{"formula": "orthorhombic AlInYLa", "sg": "Imm2", "xc": "optB88-vdW", "mean density of states in a window of roughly ±0.4 eV centred on EF [states/eV per atom]": 0.597}
{"formula": "tetragonal ZnLi2Sc3", "sg": "P4/mmm", "xc": "DFT (PBEsol)", "lowest zone-center optical phonon frequency (negative if imaginary) [cm⁻¹]": 91.26}